Calculated properties

Calculations on W(NtBu)2(NMe2)2 adsorbed on chlorinated monoclinic HfO2(-111), with 2.3 terminal Cl and 6.9 bridging Cl per nm² (coverage 0.57 per nm², intact) with ωB97M-V//r2SCAN+rVV10 (remark: not checked against measurements) yield an E_slab+ads − E_slab − E_ads,free of -0.97 eV.